Crystal & Symmetry & System & Functional & Cell volume per atom [Å^3/atom] \\
\hline
rhombohedral Ca$_6$W$_2$N$_6$O & No. 148 & at 3 GPa & PET-OMat-S (machine-learned potential) & 16.2 \\